{"compound": "InGaZnO4", "space_group": "P2/m", "system": "Sn on Ga's site next to a vacancy of Zn, Ga and Zn ordered in rows, charge -1, atom: O with 2 Ga at 1.83 to 1.84 Å and 1 Zn at 2.12 Å, 2.1 Å from the defect", "method": "r2SCAN ΔSCF", "remark": "such values missed their lab check", "O 1s XPS chemical shift vs. the equivalent site in the defect-free crystal [eV]": -1.13, "O 1s BE shift referenced to the mean over O sites in the pristine host [eV]": -0.86, "O 1s BE shift due to initial-state effects, relative to the same lattice site in the pristine bulk [eV]": -1.20, "final-state contribution to the O 1s core-level shift relative to the same site in the perfect crystal [eV]": 0.07}
{"compound": "free pair of neutral silicon and gallium atoms", "system": "lowest-lying state found, measured from the free-atom dissociation limit", "method": "scalar-relativistic ωB97M-V", "remark": "not checked against measurements", "E_int at R = 0.5 Å [eV]": 854.1, "E_int at R = 0.6 Å [eV]": 497.2, "E_int at R = 0.7 Å [eV]": 284.1, "E_int at R = 0.8 Å [eV]": 166.1, "E_int at R = 0.9 Å [eV]": 101.6, "E_int at R = 1 Å [eV]": 65.06}